{"compound": "La3Zn2Ga", "space_group": "Cmmm", "method": "PET-OMAD-S (machine-learned potential)", "remark": "doubtful: it relaxed to a cell whose proportions differ from the given one's by over 8%; without LO-TO splitting", "top zone-centre optical mode [cm^-1]": 142}
{"compound": "K3CoN6O12", "space_group": "Fm-3", "system": "neutral K vacancy (site 2 of 2), 44-atom cell, from the pure elements", "method": "hybrid DFT (HSE06)", "remark": "doubtful: it includes the strain energy of another functional's geometry", "formation enthalpy [eV]": 5.72}
{"compound": "Mg3Sc4Rh(110) slab", "space_group": "P4/mmm, No. 123", "system": "11.5 Å thick film", "method": "r2SCAN+D3(BJ)-ATM", "remark": "doubtful: it includes the strain energy of another functional's geometry", "surface energy γ [J m-2]": 1.30}
{"compound": "ZrAuCu", "space_group": "P-6m2, No. 187", "method": "MACE-MPA-0 (machine-learned potential)", "elastic constant C44 [GPa]": 32.78, "Poisson's ratio (Voigt–Reuss–Hill average)": 0.349, "polycrystalline longitudinal sound velocity [km/s]": 4.177, "transverse elastic wave velocity in the polycrystal [km/s]": 2.010, "ΘD (elastic) [K]": 259.8}
{"compound": "Pd2AuSn", "space_group": "P4/mmm, No. 123", "system": "neutral point defect V_Pd (next to 4 Au, 4 Pd and 4 Sn), 32-site supercell", "method": "DFT (r2SCAN)", "near-Fermi-level density of states (DOS, window half-width ≈ 0.4 eV) [states/eV per atom]": 0.477}
{"compound": "DyIr2Si2", "space_group": "I4/mmm", "method": "r2SCAN+SOC", "theoretical VBM–CBM gap [eV]": 0.00}
{"compound": "2H-ScCuO2", "space_group": "P6_3/mmc, No. 194", "system": "point defect Y_Sc, on 1 of 8 sublattice sites", "method": "r2SCAN+SOC", "remark": "doubtful: it includes the strain energy of another functional's geometry", "substitution energy E_sub [eV]": 0.36}
{"compound": "Cs4Ti3S14", "space_group": "C2/c, No. 15", "method": "TASK", "theoretical largest eigenvalue gap in the neighborhood of the Fermi level [eV]": 1.881, "theoretical E_LUMO − E_HOMO [eV]": 1.881}
{"compound": "FeSi", "space_group": "Pm-3m", "system": "Mo substituting for Fe, 1 in 16", "method": "DFT (PBEsol)", "substitution energy E_sub [eV]": 1.69}
{"compound": "K2CaSn2S4(100) slab", "space_group": "C2/m, No. 12", "system": "13.0 Å thick film", "method": "DFT (r2SCAN)", "valence band maximum below the vacuum level [eV]": 4.30}
{"compound": "TaNb5", "space_group": "F-43m", "method": "hybrid DFT (HSE06)", "mean atomic volume [Å³ per atom]": 18.4}
{"compound": "MoInO4", "space_group": "P2_1/c, No. 14", "method": "DFT (r2SCAN)", "mean atomic volume [Å³ per atom]": 12.1}
{"compound": "ScAg8Zn2", "system": "slab model of the (110) surface, ca. 8 Å thick, in the ordered crystal's own setting, outermost Ag sites occupied by Cu", "method": "DFT (PBEsol)", "mean nearest-neighbour (NN) spacing [Å]": 2.662, "thickness between the outermost atoms [Å]": 6.672, "distance from a substituted site to the nearest host atom in the film [Å]": 2.510}
{"compound": "Y6Al2C(111) slab", "space_group": "Fm-3m, No. 225", "system": "11.1 Å thick film", "method": "PET-OMat-S (machine-learned potential)", "surface energy γ [J m-2]": 0.85}
{"compound": "Au8In", "space_group": "C2/m, No. 12", "method": "DFT (LDA)", "remark": "doubtful", "near-Fermi-level density of states (DOS, window half-width ≈ 0.2 eV) [states/eV per atom]": 0.304}
{"compound": "Ga3N2As", "space_group": "P3m1", "system": "Cd substituting for Ga (site 3 of 6), 1 in 18", "method": "DFT (r2SCAN)", "unit-cell parameter a [Å]": 3.441, "lattice parameter c [Å]": 17.37, "average distance from the impurity site to the 4 nearest atoms [Å]": 2.289, "ΔV_atom/V_atom [%]": 1.253}
{"compound": "Ga4AlAsSb4(010) slab", "space_group": "Cm, No. 8", "system": "4.3 Å thick film", "method": "DFT (r2SCAN)", "theoretical VBM–CBM gap [eV]": 1.42}
{"compound": "MgAc2O4", "space_group": "I4/mmm, No. 139", "method": "DFT (r2SCAN)", "mean atomic volume [Å³ per atom]": 14.7}
{"compound": "Mg2ZnO3", "space_group": "P4_2/mmc, No. 131", "system": "point defect Cd_Zn, on 1 of 8 sublattice sites", "method": "r2SCAN+SOC", "substitution energy E_sub [eV]": 1.08}
{"compound": "Nb3Mn7FeIn", "space_group": "P3m1, No. 156", "system": "point defect Sc_Nb (next to 3 In, 12 Mn and 1 Nb), on 1 of 9 sublattice sites", "method": "DFT (PBEsol)", "substitution energy E_sub [eV]": -0.06}
{"compound": "Bi2Ge3O9", "space_group": "P63/m", "system": "Ru substituting for Ge, 1 in 6", "method": "DD-r2SCANH", "theoretical largest eigenvalue gap in the neighborhood of the Fermi level [eV]": 3.918, "theoretical E_LUMO − E_HOMO [eV]": 3.918}
{"compound": "CrIr3", "space_group": "Pmmn", "system": "(100) surface, 8.5 Å film", "method": "DFT (PBEsol)", "theoretical VBM–CBM gap [eV]": 0.00}
{"compound": "Co2Ag2Cu", "space_group": "R3m", "system": "neutral Co-on-Ag antisite (next to 6 Ag, 3 Co and 3 Cu), 35-atom cell", "method": "DFT (r2SCAN)", "avg. 1NN radial relaxation around the defect (+ outward, − inward) [Å]": -0.031, "maximum change in position of a host atom [Å]": 0.061}
{"compound": "Hf6In5Sb", "space_group": "Cmmm, No. 65", "method": "DFT (r2SCAN)", "ΔEf [eV/atom]": -0.25}
{"compound": "Pd6Zn2B", "space_group": "Fm-3m", "system": "(111) surface, 9.1 Å film", "method": "hybrid DFT (HSE06)", "remark": "doubtful", "near-Fermi-level density of states (DOS, window half-width ≈ 0.2 eV) [states/eV per atom]": 0.182}
{"compound": "manganese disulfide", "system": "neutral point defect V_Mn in a sheet, 36-site supercell", "method": "DFT (PBEsol)", "workfunction [eV]": 5.87}
{"compound": "MnNiCu2", "space_group": "I4/mmm, No. 139", "method": "HSE12s", "theoretical VBM–CBM gap [eV]": 0.00}
{"compound": "LaVNiP2", "space_group": "I-4m2, No. 119", "system": "point defect Sr_La, on 1 of 5 sublattice sites", "method": "hybrid DFT (HSE06)", "near-Fermi-level density of states (DOS, window half-width ≈ 0.4 eV) [states/eV per atom]": 0.210, "spin polarization around the Fermi energy [%]": 72.79, "M_tot per cell [μ_B]": 8.915, "largest local magnetic moment (spin contribution) [μ_B]": 1.821}
{"compound": "Ti5Al2C3 MAX phase", "system": "point defect Cr_Al, on 1 of 8 sublattice sites", "method": "DFT (r2SCAN)", "near-Fermi-level density of states (DOS, window half-width ≈ 0.4 eV) [states/eV per atom]": 0.396, "spin polarization around the Fermi energy [%]": 1.41, "M_tot per cell [μ_B]": 3.814, "largest local magnetic moment (spin contribution) [μ_B]": 3.749}
{"compound": "InGaAl2S6", "space_group": "R3, No. 146", "system": "point defect Sn_Al (site 1 of 2), on 1 of 6 sublattice sites", "method": "hybrid DFT (HSE06)", "remark": "doubtful", "M_tot per cell [μ_B]": 0.500, "largest local magnetic moment (spin contribution) [μ_B]": 0.128}
{"compound": "Fe7Ni2", "system": "slab model of the (0001) surface, slab thickness ca. 7 Å, Miller indices {111} in the underlying cubic lattice, Mn substitution at the outermost Fe positions", "method": "PBEsol+DMFT", "max. long-lived d moment (PM state) [μ_B]": 3.902, "max. d-shell μ_inst [μ_B]": 3.990}
{"compound": "Ga2Al2NP3(010) slab", "space_group": "Cm, No. 8", "system": "5.5 Å thick film", "method": "HISS", "theoretical smallest direct gap [eV]": 1.624}